Relaxed structures from a DFT study of gaseous Y(NHMe)3; name: tris(methylamido)yttrium

They can include metastable forms and fragments. An ion may have rearranged or come apart. Learned potentials proposed many of the starting structures.

The neutral form of Y(NHMe)3 (3 C, 12 H, 3 N and 1 Y atoms, singlet), relaxed in ωB97X-D3(BJ):
19
pbc="F F F"
Y 0.379 -0.378 0.158
C -2.318 -0.655 2.06
N -0.979 -1.083 1.68
H -3.081 -1.449 1.943
H -2.642 0.185 1.42
H -2.382 -0.293 3.105
H -0.694 -1.855 2.277
C -1.426 1.977 -1.098
N -0.158 1.26 -1.145
H -2.011 1.9 -2.035
H -1.314 3.055 -0.87
H -2.067 1.559 -0.299
H 0.425 1.649 -1.877
C 3.129 -0.759 -1.164
N 2.304 -1.303 -0.091
H 3.37 -1.495 -1.956
H 2.589 0.067 -1.672
H 4.086 -0.325 -0.815
H 2.791 -2.054 0.38

The cation of Y(NHMe)3 (3 C, 12 H, 3 N and 1 Y atoms, charge +1, doublet), relaxed in ωB97X-D3(BJ):
19
pbc="F F F"
Y 1 0.327 -0.088
C -2.237 -0.282 0.682
N -0.914 -0.338 1.236
H -2.646 -1.308 0.592
H -2.234 0.206 -0.301
H -2.918 0.25 1.375
H -0.94 -0.792 2.152
C -0.505 2.679 -0.892
N 0.113 1.524 -1.539
H -1.603 2.722 -1.009
H -0.089 3.646 -1.223
H -0.326 2.639 0.211
H 0.004 1.554 -2.544
C 2.288 -2.185 0.58
N 1.794 -1.517 -0.621
H 3.373 -2.384 0.559
H 2.121 -1.534 1.474
H 1.768 -3.132 0.806
H 1.951 -2.073 -1.451

The anion of Y(NHMe)3 (3 C, 12 H, 3 N and 1 Y atoms, charge -1, doublet), relaxed in ωB97X-D3(BJ):
19
pbc="F F F"
Y 0.769 0.29 0.975
C -2.161 -0.495 1.955
N -0.874 -1.034 1.562
H -2.997 -0.776 1.275
H -2.125 0.612 1.945
H -2.477 -0.776 2.983
H -0.897 -2.046 1.556
C -1.379 1.605 -1.158
N -0.076 1.649 -0.524
H -1.338 1.507 -2.266
H -2.016 2.492 -0.944
H -1.939 0.726 -0.794
H 0.444 2.456 -0.855
C 2.84 -0.957 -1.305
N 2.384 -0.883 0.07
H 2.769 -1.975 -1.748
H 2.214 -0.301 -1.935
H 3.891 -0.622 -1.45
H 2.967 -1.472 0.658
